DFT results

| formula | space group | system | theory | remark | result |
|---|---|---|---|---|---|
| ordered Al0.5Ga0.5PS4 | C2 | - | MACE-MPA-0+D3(BJ) (machine-learned potential) | without LO-TO splitting | top zone-centre optical mode 529 cm-1 |
| Pb2HfNbO6 | P4/mmm | at 5 GPa | LDA | - | theoretical band-gap energy 0.00 eV |
| KCo2Hg9 | P6/mmm | - | PET-OMat-S (machine-learned potential) | - | lowest Γ-point phonon frequency excluding acoustic modes (imaginary reported as negative) 25.59 cm-1 |
| vanadium iron nitride VFe3N | P4/mmm | -1.5% biaxial strain in the (110) plane, other dimensions held | LDA | - | magnetization M 0.50 Bohr magnetons per atom |